Computed values

a Fe3Ir(0001) slab (R-3m, #166) (d_slab = 3.4 Å) was studied in LDA, where its magnetic moment equals 2.05 μB per atom.
Within r²SCAN, Fe9PtPd2 (P-3m1, #164) is found to have a magnetic moment of 2.25 μB per atom.
Within GGA-PBEsol, a Fe3CoPtNi(110) slab (P4mm, #99) (d_slab = 3.7 Å) is found to have a magnetic moment of 1.95 μB per atom.
Within LDA, an atomically thin sheet of Mo4ReS9Te (Cm, #8) (2 ML) is found to have a magnetic moment of 0.00 μB per atom.
A thin (10-10)-oriented layer of CsVMo2O8 (roughly 15 Å in thickness, outermost Mo sites occupied by Cr) was studied in GGA-PBEsol, where its magnetic moment equals 0.17 μB per atom.
Within r²SCAN, IrPtCo6Si4 (Pm, #6) is found to have a magnetic moment of 0.39 μB per atom.
The (11-20) surface of Rh2Co3Ni (P3m1) (7.7 Å film) was studied in GGA-PBEsol, where its magnetic moment equals 1.11 μB per atom.
Within r²SCAN, a PdNiCu2(11-20) slab (R-3m, #166) (d_slab = 7.8 Å) is found to have a magnetic moment of 0.12 μB per atom.
Within MS0, a Co2Cu5(100) slab (Immm, #71) (d_slab = 4.9 Å) is found to have a magnetic moment of 0.56 μB per atom.
Within r²SCAN, CsInVCl6 (P312) (remark: not the ground state) is found to have a magnetic moment of 0.33 μB per atom.
Within N12, a Fe5Si(010) slab (Cmmm, #65) (d_slab = 5.9 Å) is found to have a magnetic moment of 1.42 μB per atom.
Within r²SCAN, CoPt3Ni3 (Imm2) is found to have a magnetic moment of 0.80 μB per atom.
The (110) surface of Pt4NiCu5 (C2/m) (10.9 Å film) was studied in HSE, where its magnetic moment equals 0.18 μB per atom.
Within GGA-PBEsol, WC-type VC is found to have a magnetic moment of 0.29 μB per atom.
a Ru3RhCo3(11-20) slab (R3m, #160) (d_slab = 3.9 Å) was studied in r²SCAN, where its magnetic moment equals 1.18 μB per atom.
A thin (10-10)-oriented layer of Zr3Mn3Ge2Si (~11 Å thick, indexed on the ordered crystal's axes, outermost Ge replaced by Ga) was studied in vdW-DF2, where its magnetic moment equals 0.69 μB per atom.
A thin (10-11)-oriented layer of Fe3SnGe (~8 Å thick, indexed on the ordered crystal's axes, outermost Fe replaced by Co) was studied in r²SCAN, where its magnetic moment equals 1.33 μB per atom.
The (110) surface of CrIr5 (P4/mmm) (5.7 Å film) was studied in r²SCAN, where its magnetic moment equals 0.34 μB per atom.
a Mn2CoZn(110) slab (F-43m, #216) (d_slab = 4.0 Å) was studied in PBEsol+SOC, where its magnetic moment equals 2.17 μB per atom.
BaCoS2O8 (C2/m, #12) was studied in TM, where its magnetic moment equals 0.25 μB per atom.
a Fe7Si(100) slab (I4/mmm, #139) (d_slab = 7.9 Å) was studied in HISS, where its magnetic moment equals 2.44 μB per atom.
Fe2PdMn3Ni9 (Imm2) was studied in GGA-PBEsol, where its magnetic moment equals 1.36 μB per atom.
A thin (001)-oriented layer of CrAl2 (roughly 12 Å in thickness, outermost Al sites occupied by In) was studied in GGA-PBEsol, where its magnetic moment equals 0.79 μB per atom.
A (110) film of Ti3Co2Cu (about 8 Å thick) was studied in LDA, where its magnetic moment equals 0.00 μB per atom.
a Mn3Co4Ga(100) slab (I4/mmm, #139) (d_slab = 9.9 Å) was studied in GGA-PBEsol, where its magnetic moment equals 1.51 μB per atom.
Within LDA, an atomically thin sheet of CrMn3Te8 (R-3m, #166) (2 ML) is found to have a magnetic moment of 0.94 μB per atom.
Within rMS-RPBEl, La2FeAlC (P4/mmm, #123) is found to have a magnetic moment of 0.15 μB per atom.
A sheet of Na2UI6 (R-3) (1 layer) was studied in TASK, where its magnetic moment equals 0.22 μB per atom.
an IrCo2(100) slab (C2/m, #12) (d_slab = 8.9 Å) was studied in r²SCAN, where its magnetic moment equals 1.60 μB per atom.
Within r²SCAN, Mo3WCr2Pd2N2 (Fmmm, #69) (remark: doubtful) is found to have a magnetic moment of 0.25 μB per atom.
Within HSE, MnSe2O5 (C2/c, #15) is found to have a magnetic moment of 0.62 μB per atom.
Within GGA-PBEsol, BiMnO3 (Pnma, #62) is found to have a magnetic moment of 0.80 μB per atom. When BiMnO3 (phase not stated) is measured, the saturation moment per atom is 0.72 μB (bulk, low temperature, per perovskite unit cell).